DFT results

At the r2SCAN+rVV10 level, a lone Al adatom on 1.5% biaxially compressed Ta(110) shows a d_min(adatom–Ta) at the lowest-energy adsorption site of 2.63 Å, a vertical adatom height in the most favourable adsorption site, referenced to the clean surface's outermost atom of 1.92 Å, a Bader charge q in the most favorable site of 0.15 e and a magnitude of the Hirshfeld atomic spin population N↑ − N↓ of the adatom at the minimum-energy site of 0.00 μB.